Simulation summary

crystal & case & theory & remark & result \\
\hline
hydroxylated m-HfO$_2$(-111) with terminal and bridging OH coverages of 2.3 and 2.3 nm⁻² & C atom (in C6H14O2Ti; bonded to 3 H and C; 2.4 Å above the adsorbate-free surface's top heavy atom; one of 2 alike) of the adsorbed product of the step O-H* + O-Ti(OiPr)3* → (O)2Ti(OiPr)2* + iPrOH (earlier: Ti(OiPr)4 binds at O-H and loses OiPr as iPrOH), coverage 0.76 per nm² & r2SCAN ΔSCF on r2SCAN+rVV10 geometries & not checked against measurements; the product may have lower forms & core-level C 1s binding-energy shift (relative to C bonded to 3 H and C in gaseous Ti(OiPr)4) -0.74 eV; initial-state part of the C 1s shift (relative to C bonded to 3 H and C in gaseous Ti(OiPr)4) 0.06 eV; final-state (screening) part of the C 1s shift (relative to C bonded to 3 H and C in gaseous Ti(OiPr)4) -0.80 eV \\
amorphous Al$_2$O$_3$ bearing 7.2 OH groups per square nanometer & C atom (bonded to H and 2 C; one of 4 alike) of intact adsorbed benzotriazole, coverage 0.90 per nm² & r2SCAN ΔSCF on r2SCAN+rVV10 geometries & not checked against measurements; one small patch, and a learned potential made the glass; the surface is metastable, as it has a lower form & core-level C 1s binding-energy shift (relative to C bonded to H and 2 C in gaseous benzotriazole, a mean over 4 such atoms) -0.02 eV; initial-state part of the C 1s shift (relative to C bonded to H and 2 C in gaseous benzotriazole, a mean over 4 such atoms) 0.78 eV; final-state (screening) part of the C 1s shift (relative to C bonded to H and 2 C in gaseous benzotriazole, a mean over 4 such atoms) -0.80 eV \\
low-cristobalite SiO$_2$ (101) facet terminated by single silanols at 4.9/nm² & C atom (in C7H17HfN2O2; bonded to 2 H, N and C; one of 2 alike) of the adsorbed product of the step O-Hf(NEtMe)3* + HCOOH → O-Hf(NEtMe)2(O2CH)* + HNEtMe (earlier: Hf(NEtMe)4 binds at O-H and loses NEtMe as HNEtMe), coverage 0.61 per nm² & PBEsol ΔSCF on r2SCAN+rVV10 geometries & not checked against measurements; the product may have lower forms & C 1s core-level shift with respect to C bound to 2 H, N and C in gaseous TEMAH 0.03 eV \\
hydroxylated m-ZrO$_2$(-111) slab with 4.5 bridge-bonded OH per nm² of surface & C atom (in C7H11NZr; bonded to H, 2 C and Zr; one of 5 alike) of the adsorbed product of the step O-H* + O-Zr(C5H5)(NMe2)2* → (O)2Zr(C5H5)(NMe2)* + HNMe2 (earlier: ZrCp(NMe2)3 binds at O-H and loses NMe2 as HNMe2), coverage 0.75 per nm² & PBEsol ΔSCF on r2SCAN+rVV10 geometries & not checked against measurements; the product may have lower forms & ΔBE(C 1s) vs. gas-phase ZrCp(NMe2)3 C bonded to H, 2 C and Zr -0.80 eV \\